Computed values

Compound; Space group; System; Functional; Remark; Result
pentaniobium trisilicide; #69; Mg_Si center (9-fold site), 1 in 12; HSE06; -; substitution energy E_sub 3.5 eV
InLiK2As2; #64; (110) surface plane, 9.9 Å film; HSEsol; -; calculated minimum vertical band gap 1.371 eV
ScNiAl2; -; (001) film, about 13 Å thick, with Zn for the outermost Al; HISS; -; calculated E_gap 0.0 eV
Nb2Se3; -; Sb_Nb center (site 1 of 2) in a sheet, 1 in 14; GGA-PBEsol; -; work function 5.1 eV
PtPdCu2; -; (110) film, about 8 Å thick, with Au for the outermost Cu; LDA; doubtful; average DOS within approximately ±0.2 eV of the Fermi level 0.989 states/eV per atom
Ba2In2O5; C2/m; (001) surface, 11.9 Å film; optB86b-vdW; -; conduction band minimum below the vacuum level 3.7 eV
Lu2Si2O7; P21/c; (010) surface, 10.6 Å film; HSE06; -; "average nearest-neighbor distance 1.721 Å; geometric slab thickness excluding atomic radii 9.666 Å; minimum nearest-neighbour distance 1.608 Å"
LaZnSi; I41md; (110) surface, 7.5 Å film; r²SCAN; -; "average nearest-neighbor distance 2.645 Å; geometric slab thickness excluding atomic radii 5.968 Å; minimum nearest-neighbour distance 2.397 Å"
SnNi3Pt4; #139; (100) surface plane, 7.8 Å film; GGA-PBEsol; -; total magnetic moment per atom 0.2 Bohr magnetons per atom
SrTeO4; -; (100) film, about 8 Å thick, with Se for the outermost O; HISS; -; calculated E_gap 2.3 eV
Pd3Pb2Se2; R-3m; neutral Pb interstitial, 28-atom cell, from the pure elements; SevenNet-l3i5 (machine-learned potential); -; formation energy 1.5 eV
MoTa3C4; #221; -; PET-MAD-S 1.6 (machine-learned potential); -; volume 11 Å^3/atom
CuYSi; #194; Sc_Y center, 1 in 8; GGA-PBEsol; -; average DOS within approximately ±0.4 eV of the Fermi level 0.452 states/eV per atom
W3VN4; #44; -; GGA-PBEsol; -; calculated E_gap 0.0 eV
Y2Sc2BBr5; C2/m; -; HSE06; -; average DOS within approximately ±0.4 eV of the Fermi level 0.304 states/eV per atom
PtPd3P2Te6; #164; -; r²SCAN-L; -; average DOS within approximately ±0.4 eV of the Fermi level 0.415 states/eV per atom
Co2SrPAs; #107; (100) surface plane, 7.6 Å film; r²SCAN; -; total magnetic moment per atom 0.1 Bohr magnetons per atom
GaB3N2P2; #8; neutral Ga_P center (next to 3 B), 32-atom cell; rVV10; -; average DOS within approximately ±0.4 eV of the Fermi level 0.070 states/eV per atom
Al2Pt7CaSr2; #12; Zn_Al center, 1 in 6; HSE06; -; average DOS within approximately ±0.4 eV of the Fermi level 0.299 states/eV per atom
BiYLa; #129; -; HISS; -; calculated E_gap 0.0 eV
Ba2AuCu; Pmc21; Pd substituting for Au, 1 in 8; GGA-PBEsol; -; average DOS within approximately ±0.4 eV of the Fermi level 0.658 states/eV per atom
Al6NiCuRh4; #12; -; HSE06; -; heat of formation -1.0 eV atom⁻¹
Ga6N5P; R3; neutral N vacancy (site 1 of 3), 24-atom cell, from the pure elements; MACE-MPA-0+D3(BJ) (machine-learned potential); -; formation energy 2.7 eV
TiMo5Al2; R-3m; Ga substituting for Al, 1 in 8; optB86b-vdW; doubtful: it includes the strain energy of another functional's geometry; substitution energy E_sub 0.2 eV